Q: What does PBE+rVV10L give for AuTlAsCl (P3m1, #156)?
A: The N(E) within ~0.2 eV of E_F is 0.558 states/eV per atom and the ⟨v_F⟩ is 3.119 10⁵ m/s.

Experiment gives unstrained ZnSiO3 (amorphous) a density of 3.86 g/cm³ (glass).
Task: estimate the DFT-PBEsol result for ZnSiO3 (R32, #155) (+3% [11-20] uniaxial strain).
Answer: a-axis length 4.894 Å, c-axis length 12.74 Å, density ρ 5.219 g/cm³, mean nearest-neighbor separation 1.830 Å, minimum distance from O to its nearest neighbors 1.761 Å and distance from oxygen to the furthest atom in its first coordination sphere 1.964 Å